Calculated properties

compound	space group	theory	remark	result
monoclinic yttrium nickel arsenide (Y4NiAs)	P2_1/m	r2SCAN	-	maximum on-site magnetic moment 0.24 μ_B; volume magnetization μ_0M 0.11 T; unsigned degree of spin polarisation at E_F 9 %; energy of the lowest non-ferromagnetic order relative to the ferromagnetic state 0.0 meV per magnetic atom
tetragonal Mg2Co4GeO8	I4/mmm	r²SCAN+U	-	maximum on-site magnetic moment 2.58 μ_B; volume magnetization μ_0M 0.00 T; energy of the lowest non-ferromagnetic order relative to the ferromagnetic state -71 meV per magnetic atom
Eu8Cl15F	P21/m	r²SCAN+rVV10	the magnetic order is undecided	maximum on-site magnetic moment 6.88 μ_B; volume magnetization μ_0M 1.15 T
YTi2Si2	I4/mmm	r2SCAN	-	maximum on-site magnetic moment 0.70 μ_B; volume magnetization μ_0M 0.00 T; unsigned degree of spin polarisation at E_F 0.0 %; energy of the lowest non-ferromagnetic order relative to the ferromagnetic state -7 meV per magnetic atom
cubic europium palladium boride (EuPd3B)	Pm-3m	r2SCAN	-	maximum on-site magnetic moment 6.71 μ_B; volume magnetization μ_0M 0.00 T; unsigned degree of spin polarisation at E_F 0.0 %; energy of the lowest non-ferromagnetic order relative to the ferromagnetic state -12 meV per magnetic atom
orthorhombic uranium nickel boride (UNi2B2)	Pmma	r2SCAN	-	maximum on-site magnetic moment 1.57 μ_B; volume magnetization μ_0M 0.00 T; unsigned degree of spin polarisation at E_F 0.0 %; energy of the lowest non-ferromagnetic order relative to the ferromagnetic state -6.3 meV per magnetic atom
rhombohedral barium copper fluoride (BaCuF4)	R-3	PBE	-	maximum on-site magnetic moment 0.70 μ_B; volume magnetization μ_0M 0.12 T; energy of the lowest non-ferromagnetic order relative to the ferromagnetic state 7 meV per magnetic atom
trigonal iron chromium selenide (FeCrSe2)	P-3m1	r2SCAN	-	maximum on-site magnetic moment 3.34 μ_B; volume magnetization μ_0M 0.00 T; unsigned degree of spin polarisation at E_F 100 %; energy of the lowest non-ferromagnetic order relative to the ferromagnetic state -93 meV per magnetic atom